Calculated properties

When the (001) surface of galena (PbS) (Fm-3m) (11.8 Å film) is calculated with PW91 (remark: doubtful: it includes the strain energy of another functional's geometry), the surface energy is 0.2 J/m².